Simulation summary

According to r2SCAN + transition-state theory with r2SCAN vibrations, Hf on Al's site paired with one Al vacancy in Al3Hf in I4/mmm (D022 structure) (remark: this method missed its lab check on diffusion in compounds; its lowest form is Hf vacancy plus 2 × Hf on Al's site) has a log10 of the defect diffusion coefficient along the c axis in cm²/s at 300 °C of -19.9. According to PBEsol + transition-state theory with r2SCAN vibrations, Ti-Si divacancy in TiSi2 in Cmcm (remark: the same calculation in r2SCAN missed its lab check on diffusion in compounds; a lower path may exist) has a log10 of the defect diffusion coefficient along the a axis in cm²/s at 300 °C of -20.2. At the r2SCAN + transition-state theory with r2SCAN vibrations level, a missing platinum atom in Pt2Al3 in P-3m1 (remark: this method missed its lab check on diffusion in compounds; a lower path may exist) shows a log10 of the defect diffusion coefficient along the c axis in cm²/s at 300 °C of -27.5. At the r2SCAN + transition-state theory with r2SCAN vibrations level, the self-adatom on the (10-12) surface of hexagonal close-packed ruthenium (unreconstructed surface, lowest-energy termination) (remark: this method missed its lab check; uses lower magnetic states in which it wasn't relaxed) shows a log10 of the defect diffusivity along [010] in cm²/s at 300 °C of -10.7, a log10(δD_s / cm³ s⁻¹) at 100 °C along [010] of -27.0, a log10(δD_s / cm³ s⁻¹) at 300 °C along [010] of -21.1 and a log10(δD_s / cm³ s⁻¹) at 400 °C along [010] of -19.5.